Simulation summary

We ran ωB97M-V without VV10//ωB97X-D3(BJ) on gaseous In(NCO)3 (name: tris(isocyanato)indium) and found that its total dipole moment is 0.01 D. We ran ωB97M-V//r²SCAN+rVV10 on the etch step (*Si)2(*SiH)Si(OH) + HF(g) + HF(g) → (*Si)2(*SiH)SiF + HF(g) + H2O(g) (HF replacing OH, with a second HF as the proton's relay) on Si(100) 2×1 with each dimer OH-capped on one atom and H-capped on the other, the OH-capped atoms all on the same side of the row (1.18 nm^2 surface supercell) (remark: not checked against measurements) and found that its co-adsorption energy of both molecules before reaction (negative if bound) is -1.03 eV, its energy of reaction between the separated reactants and the separated products is -0.33 eV, its reaction energy from the separated reactants to the adsorbed products, before desorption is -1.18 eV and its ΔE_des for both gaseous products is 0.85 eV. When the reaction [C2H3O2]* + HfCp(NMe2)3 → NMe2* + [C2H3O2]Hf(C5H5)(NMe2)2 (HfCp(NMe2)3 = (cyclopentadienyl)tris(dimethylamido)hafnium) at a full inhibitor layer of acetic acid (bound by AcOH + OH* → C2H3O2* + H2O; 3.4 per nm²), less one molecule per cell, on amorphous SiO2 with 4.1 OH/nm² (simulation cell cross-section 1.45 nm²) is calculated with optB88-vdW//r²SCAN+rVV10 (remark: not checked against measurements; an unconfirmed saddle; one patch of a glass that a learned potential made; the slab has a lower form), the ΔE‡ relative to the separated reactants is -0.07 eV and the ETS − EIS, with the adsorbed state as initial state (IS) is 1.14 eV. We ran LAK on r²SCAN geometries on an O atom (bonded to 2 Ga and 1 Zn; to 1 Ga and 2 Zn without the defect; 2.66 Å from the defect) at an O vacancy holding one H (charge -1; as H on metal; the missing O was bonded to 2 In and 2 Zn; nearest metals In at 1.7 Å, Zn at 1.9 Å, Zn at 2.0 Å, Zn at 2.6 Å and Zn at 3.3 Å) in amorphous In-Ga-Zn oxide (In:Ga:Zn = 1:1:2) (remark: such values missed their lab check; a learned potential made the glass; it may ionize in a larger cell; metals trap two of the electrons, and in HSE06 such forms are almost never as stable as charge +1; includes a lasting rearrangement of the glass; the sign means little, as η is near 1) and found that its oxygen-17 quadrupolar coupling C_Q is 4.25 MHz. We ran RPBE//r²SCAN+rVV10 on the reaction PH3(g) → PH2* + H* (dissociative adsorption) at the two atoms of one dimer (bare Ge and bare Ge) on clean (2×1)-reconstructed Si0.75Ge0.25(001) under −1.0% epitaxial strain, matched to Si (periodic surface cell, 2.36 nm²) (remark: r2SCAN+rVV10 missed its lab check on barriers; one random arrangement of the alloy) and found that its ΔETS with reactants at infinite separation as reference is 0.46 eV and its reverse barrier height Eb,rev is 1.34 eV. When an I atom (bonded to 3 Mo of the surface; one of 2 alike) of reacted SiH2I2 (split into SiH2 (on O) and 2 × I (on Mo)) on Mo(110)-(2×1) with 0.5 ML of O in threefold hollow sites (coverage 0.89 × 10¹⁴ cm⁻²) is calculated with PBEsol ΔSCF on r²SCAN+rVV10 geometries (remark: its lab check passed, but had no case like this; other products may be lower), the I 3d5/2 core-electron binding energy (CEBE) from EF on a scale anchored to one measured line is 619.68 eV. When the Si(Al) defect in sapphire (alumina) (defect charge +1, concentration 1e20 cm⁻³, carrier-phonon scattering not included) is calculated with r²SCAN + T-matrix and Boltzmann transport (remark: this method missed its lab check on dopants that give free carriers; the defect's scattering is probably a little low), the avg. phonon-defect relaxation rate 1/τ_def (f = 2 THz) is 0.019 ns⁻¹, the avg. phonon-defect relaxation rate 1/τ_def (f = 3 THz) is 0.13 ns⁻¹, the avg. phonon-defect relaxation rate 1/τ_def (f = 4 THz) is 0.57 ns⁻¹, the avg. phonon-defect relaxation rate 1/τ_def (f = 6 THz) is 7.7 ns⁻¹, the avg. phonon-defect relaxation rate 1/τ_def (f = 8 THz) is 32 ns⁻¹ and the avg. phonon-defect relaxation rate 1/τ_def (f = 12 THz) is 55 ns⁻¹. When near-interface V_O, monoclinic ZrO2(001) on amorphous SiO2 (0.7 Å into the monoclinic ZrO2 from interface 1, total charge +1, reaction: H in the O vacancy → the vacancy + H on a nearby anion) is calculated with r²SCAN + harmonic transition-state theory (remark: one path at one site in one model; a doubtful saddle; no saddle lies above both ends; only H's modes are counted; no tunnelling; not checked against measurements), the forward H/D kinetic isotope effect at 125 °C is 0.8 and the forward H/D kinetic isotope effect at 400 °C is 0.9. When Rh adatom on Cu(2 ML)/Rh(111), pseudomorphic is calculated with RPBE (remark: not checked against measurements; the program warned about an electronic state; the added element's arrangement is assumed), the Ea (exchange mechanism, adatom with surface atom) is 0.485 eV. We ran LC-ωPBE-D3(BJ)/SMD//B3LYP-D4 on Si–N bond cleavage by aqueous OH⁻ in the silicon nitride cluster model Si(NHSiH3)2F-NHSiH3 (extra explicit waters: 3, etchant: 1 M, mechanism: associative) (remark: this method missed its lab check; ωB97M-V's Si-N barriers are far below those from measured etch rates) and found that its Gibbs free energy barrier at 25 °C (largest rise from the reactants or any preceding minimum) is 59.2 kJ/mol and its log10 of the Eyring rate constant per bond (s⁻¹) at 25 °C and 1 M etchant is 2.4. When platinum in Fm-3m, no. 225 (pure shear stress on the (001) plane in the [100] direction) is calculated with r2SCAN meta-GGA (remark: a lower, probably false magnetic state was set aside), the strain energy at 1.4% shear strain is 0.5 meV atom⁻¹, the strain energy at 2.4% shear strain is 1.4 meV atom⁻¹, the strain energy at 3% shear strain is 1.9 meV atom⁻¹, the strain energy at 3.5% shear strain is 2.6 meV atom⁻¹, the strain energy at 4.4% shear strain is 3.7 meV atom⁻¹ and the strain energy at 4.7% shear strain is 4.2 meV atom⁻¹. We ran DD-PBE0 on an interstitial O2 molecule in amorphous In-Ga oxide (In:Ga = 2:1) (Fermi level at the conduction band minimum, against O2 gas) (remark: a learned potential made the glass; not checked against measurements, and a related check on crystals missed; without dispersion) and found that its std. dev. of E_form over sites bordering voids at charge 0 is 0.62 eV, its std. dev. of E_form over sites bordering voids at charge -1 is 0.46 eV and its std. dev. of E_form over sites bordering voids at charge -2 is 0.65 eV. When gaseous MgCl(OiPr) (name: chloro(isopropoxo)magnesium) is calculated with PBE0-D3(BJ)//ωB97X-D3(BJ) (remark: not checked against measurements), the vertical IP is 9.43 eV, the adiabatic ionization energy (AIE) is 8.95 eV, the EA_v is 0.30 eV, the adiabatic electron affinity is 0.86 eV and the negative-ion vertical detachment energy is 1.71 eV. We ran HSE06 on r²SCAN+rVV10 geometries on Ca-doped rocksalt Al0.75Sc0.25N with 12.5% cation substitution and charge-compensating vacancies on 4.17% of the nitrogen sites (σ = 0, single SQS configuration, Al30Sc12Ca6N46) (remark: this method missed its lab check) and found that its theoretical bandgap (counting any defect levels) is 2.03 eV. We ran DD-PBE0 on HSE06 geometries on V(Si)–H(i) in 3C-silicon carbide in F-43m, no. 216 (3C polytype, charge -1, spin 1, about C3v symmetry, nucleus: H with 1 C at 1.10 Å, part of the defect, 2.5 Å from the atom with the most spin) and found that its ¹H Fermi contact coupling is 0.02 MHz, its T(¹H) (A∥ = A_iso + 2T) is 0.54 MHz and its spin density integrated over the atom's Voronoi cell is 0.037 electrons. We ran ωB97X-D3(BJ) on the bimolecular gas-phase abstraction step H + MoO2I2 → MoO2I + HI and found that its distance between the Mo and I atoms of the reacting bond in the first reactant is 2.57 Å, its Mo-I Mayer BO (reacting bond, reactant 1) is 1.12 and its atomic charge of Mo in the first reactant from Hirshfeld population analysis is 0.75 e. When an As atom (bonded to 3 N) of gaseous tris(dimethylamino)arsine (As(NMe2)3) (free molecule) is calculated with r²SCAN+rVV10, the minimum bond distance r_min(As–N) is 1.85 Å and the longest As-N bond distance is 1.88 Å. We ran harmonic transition-state theory on optB88-vdW//rev-vdW-DF2 on the reaction SiHOC(CF3)(CHC(CF3)(O))* → SiOC(CF3)(CHC(CF3)(O))* + H* on Ru(0001) (remark: the same calculation in rev-vdW-DF2 missed its lab check on barriers) and found that its 200 °C forward rate constant, log10(k/s⁻¹) is 11.8, its 300 °C forward rate constant, log10(k/s⁻¹) is 12.1, its 400 °C forward rate constant, log10(k/s⁻¹) is 12.2 and its base-10 logarithm of the per-site reverse rate constant in s⁻¹ at 300 °C and unit coverages is 9.8. When a 4-atom Ir cluster on β-Si3N4(10-10) with 4.5 NH2 and 4.5 NH per nm² (lowest form found, unreacted with the surface) is calculated with HSE06+D3(BJ)//r²SCAN+rVV10 (remark: the same calculation in r2SCAN+rVV10 missed its lab check; may include a change of the surface itself; an atom lies within the surface; rests on an intact structure that is metastable against reacting with the surface), the per-atom atomisation energy of the adsorbed cluster into gas-phase atoms, leaving the clean slab is 4.18 eV and the energy to split into supported clusters of 2 and 2 atoms is 3.85 eV. We ran r²SCAN-D4/SMD//B3LYP-D4 on the reaction of water with SiF3–CH(SiH3)2 (model compound for SiC or SiCO) that cleaves the Si–C linkage in aqueous solution (3 further explicit waters, in pure water, a second alternative to the lowest path found, associative path) (remark: this method missed its lab check) and found that its Gibbs free energy barrier at 25 °C (largest rise from the reactants or any preceding minimum) is 144.9 kJ/mol. We ran ωB97M-V//ωB97X-D3(BJ) on gaseous Ru(OH)⁻ (quintet, anion of: hydroxoruthenium) (remark: the triplet is spin-contaminated, so the true gap may differ much; a ground state's spin is unsure) and found that its ΔE_elec(triplet − quintet) is 0.10 eV. When polar o-HfO2 (010) (bulk Pmn2_1, free-standing slab, 8 cation layers) (indices based on a 3.4 × 5.1 × 3.8 Å unit cell, bare surfaces) is calculated with HSE06 on r²SCAN+rVV10 geometries (remark: not checked against measurements; it may have no barrier to the lower form; only metastable; the k-mesh can miss a band edge), the average ionization potential of the two surfaces is 9.00 eV, the electron affinity E_vac − EC (avg. of both sides) is 3.17 eV and the theoretical bandgap (counting any surface states) is 5.82 eV. When the isolated neutral S–Pd diatomic system (putative electronic ground state) is calculated with scalar-relativistic r²SCAN, the energy of the highest occupied orbital at an internuclear distance of 0.25 Å is -6.01 eV, the energy of the highest occupied orbital at an internuclear distance of 0.3 Å is -6.56 eV, the energy of the highest occupied orbital at an internuclear distance of 0.35 Å is -7.55 eV, the energy of the highest occupied orbital at an internuclear distance of 0.4 Å is -7.34 eV, the energy of the highest occupied orbital at an internuclear distance of 0.45 Å is -6.78 eV and the energy of the highest occupied orbital at an internuclear distance of 0.5 Å is -6.32 eV. When an O atom (bonded to 2 In, 1 Ga and 1 Zn; 2.90 Å from the defect) at an O vacancy (charge +2; the missing O was bonded to 2 Ga and 1 Zn; nearest metals Zn at 1.9 Å, Ga at 2.1 Å, Ga at 2.7 Å, In at 3.6 Å and Ga at 3.8 Å) in amorphous-phase InGaZnO4 is calculated with r2SCAN meta-GGA (remark: such values missed their lab check; a learned potential made the glass; includes a lasting rearrangement of the glass), the oxygen-17 quadrupolar coupling C_Q is 3.27 MHz and the η (EFG) is 0.46.